Computed values

With MACE-MPA-0 (machine-learned potential), we obtain for intermetallic CoNiCu2 [P-6m2] (remark: without LO-TO splitting) a top zone-centre optical mode of 249 1/cm.
Calculations on intermetallic Mg2Au3Ag4 [C2/m] with PBEsol (remark: without LO-TO splitting) yield a top zone-centre optical mode of 238 1/cm.